Relaxed structures from a DFT study of As on N's site next to Li on Ga's site in GaN (P63mc)

They can include metastable forms, forms that only their symmetry keeps from distorting, and reference structures, such as a clean host or a free molecule. Many lattices were held, and may come from another functional. Learned potentials proposed many of the starting structures, and made any amorphous part.

A supercell with the defect (1 As, 77 Ga, 1 Li and 77 N atoms), relaxed in r2SCAN:
156
Lattice="11.1438 -2.7574 5.1846 -1.592 -8.2721 10.3692 6.3679 -5.5148 -10.3692" pbc="T T T"
N 7.96 -6.431 -8.418
Ga 6.365 -7.347 -7.784
N 9.562 -7.359 -5.835
N 6.372 -7.343 -5.831
N 12.735 -7.342 -5.795
N 4.779 -4.594 -5.832
Ga 6.377 -9.174 -5.177
Ga 9.548 -9.191 -5.174
Ga 4.785 -6.426 -5.18
Ga 7.973 -6.44 -5.225
Ga 11.14 -6.426 -5.177
N 7.978 -6.437 -3.271
N 6.375 -3.657 -3.268
N 6.371 -9.18 -3.224
N 9.55 -9.196 -3.226
N 12.734 -9.185 -3.219
N 15.918 -9.19 -3.235
N 4.794 -6.422 -3.222
N 11.136 -6.431 -3.231
N 3.198 -3.676 -3.226
Ga 8.039 -4.55 -2.825
Ga 4.773 -10.11 -2.6
Ga 7.959 -10.112 -2.591
Ga 11.148 -10.111 -2.588
Ga 14.328 -10.105 -2.59
Ga 9.557 -7.359 -2.584
Ga 15.914 -7.354 -2.601
Ga 6.392 -7.334 -2.592
Ga 12.729 -7.344 -2.584
Ga 4.804 -4.581 -2.591
N 11.166 -4.629 -0.669
N 6.358 -12.869 -0.647
N 4.777 -10.109 -0.646
N 7.96 -10.11 -0.638
N 11.173 -10.133 -0.64
N 14.341 -10.099 -0.634
N 9.601 -7.441 -0.635
N 12.745 -7.356 -0.631
N 3.212 -7.336 -0.633
N 6.399 -7.342 -0.631
N 4.81 -4.571 -0.628
N 3.174 -1.831 -0.642
As 8.358 -4.373 -0.509
Ga 4.768 -11.95 -0.004
Ga 11.156 -11.959 -0.002
Ga 7.942 -11.942 -0.004
Ga 14.325 -11.935 0
Ga 3.192 -9.18 -0.003
Ga 6.366 -9.202 -0.005
Ga 9.587 -9.249 0.006
Ga 12.746 -9.189 0.004
Ga 4.807 -6.417 0.017
Ga 11.142 -6.429 -0.001
Ga 14.332 -6.44 0.002
Ga 3.181 -3.669 0.001
Ga 1.582 -0.917 -0.002
Ga 8.036 -6.607 0.118
Ga 6.265 -3.519 0.122
N 9.543 -14.698 1.949
N 4.772 -11.947 1.949
N 7.957 -11.942 1.948
N 11.151 -11.947 1.948
N 3.184 -9.186 1.949
N 6.359 -9.193 1.943
N 14.332 -11.94 1.955
N 9.566 -9.203 1.955
N 12.747 -9.194 1.959
N 7.955 -6.49 2.044
N 11.146 -6.451 1.959
N 1.593 -6.43 1.957
N 4.777 -6.431 1.967
N 3.177 -3.678 1.953
N 6.319 -3.652 2.046
N 9.521 -3.692 2.043
Ga 6.367 -12.863 2.58
Ga 9.558 -12.861 2.574
Ga 12.739 -12.862 2.593
Ga 4.77 -10.108 2.583
Ga 7.96 -10.095 2.573
Ga 11.155 -10.116 2.597
Ga 14.342 -10.103 2.596
Ga 3.179 -7.352 2.594
Ga 6.346 -7.373 2.63
Ga 9.573 -7.375 2.631
Ga 12.745 -7.355 2.591
Ga 1.587 -4.593 2.598
Ga 4.749 -4.6 2.633
Ga 7.942 -4.605 2.609
Ga 11.118 -4.618 2.598
Ga 3.185 -1.837 2.585
Ga 6.357 -1.806 2.632
N 6.378 -12.858 4.534
N 9.576 -12.872 4.515
N 12.747 -12.859 4.546
N 1.611 -10.117 4.54
N 4.778 -10.098 4.532
N 7.966 -10.077 4.514
N 11.156 -10.108 4.549
N 12.749 -7.354 4.546
N 3.177 -7.349 4.548
N 14.32 -15.62 4.558
N 6.356 -7.356 4.572
N 9.565 -7.353 4.573
N 1.59 -4.593 4.55
N 4.766 -4.601 4.575
N 7.942 -4.604 4.57
N 11.143 -4.602 4.556
Ga 4.772 -11.934 5.146
Ga 7.999 -11.919 5.099
Ga 12.735 -14.696 5.196
Ga 11.152 -11.949 5.185
Ga 3.191 -9.184 5.188
Ga 6.371 -9.193 5.193
Ga 9.56 -9.191 5.193
Ga 12.748 -9.191 5.189
Ga 1.582 -6.434 5.186
Ga 4.768 -6.438 5.205
Ga 7.957 -6.438 5.195
Ga 11.156 -6.436 5.195
Ga 6.362 -3.674 5.2
Ga 9.542 -3.682 5.176
N 8.039 -11.896 7.011
N 12.733 -14.702 7.144
N 11.154 -11.945 7.134
N 3.176 -9.187 7.137
N 6.365 -9.194 7.136
N 9.56 -9.177 7.138
N 1.58 -6.435 7.137
N 7.957 -6.431 7.147
N 11.149 -6.428 7.143
N 4.774 -6.437 7.151
Ga 9.548 -12.855 7.777
Ga 12.737 -12.865 7.77
Ga 1.582 -10.106 7.771
Ga 4.774 -10.099 7.783
Ga 7.968 -10.108 7.78
Ga 11.141 -10.109 7.772
Ga -0.015 -7.358 7.766
Ga 6.371 -7.358 7.785
Ga 3.177 -7.346 7.778
Ga 9.553 -7.342 7.772
N 11.134 -10.112 9.73
N 4.728 -10.022 9.733
N 7.953 -10.046 9.697
N 3.169 -7.319 9.728
N 6.375 -7.344 9.734
N 9.561 -7.317 9.727
Ga 11.168 -11.968 10.348
Ga 9.549 -9.144 10.346
Ga 6.378 -9.192 10.368
Ga 3.147 -9.14 10.369
Li 8.686 -11.51 10.719
N 11.122 -11.956 12.309
N 6.353 -9.183 12.329
N 9.536 -9.197 12.31
Ga 7.928 -10.116 12.969
